PBEsol run on rhombohedral CoPtBr₆ [R3̄] finished: compression modulus = 36 GPa
PBEsol run on TiMnAlGa [I4/mmm] finished: compression modulus = 133 GPa